With r²SCAN+rVV10, we obtain for Ba2Sb2As (Immm) a DOS at the Fermi level of 0.40 per eV per atom. With r2SCAN meta-GGA, we obtain for tetragonal MgPd5S (P4/mmm, no. 123) a DOS at the Fermi level of 0.35 per eV per atom. With r2SCAN meta-GGA, we obtain for tetragonal ordered LaIn0.8Al0.2 (P4/mmm, no. 123) a DOS at the Fermi level of 0.40 per eV per atom. With r2SCAN meta-GGA, we obtain for HfPd6Pt (P4/mmm) a DOS at the Fermi level of 0.81 per eV per atom. With r2SCAN meta-GGA, we obtain for rhombohedral ordered Mg1.5Zn3.5Ag (R-3m, no. 166) a DOS at the Fermi level of 0.20 per eV per atom. With r2SCAN meta-GGA, we obtain for cubic Ge4Ir4Sr3 (I-43m, no. 217) a DOS at the Fermi level of 0.62 per eV per atom. Calculations on SrMgIn (Pnma) with r2SCAN meta-GGA yield a DOS at the Fermi level of 0.70 per eV per atom. Calculations on rhombohedral Al8NbSc3 (R3m, no. 160) with r2SCAN meta-GGA yield a DOS at the Fermi level of 0.40 per eV per atom.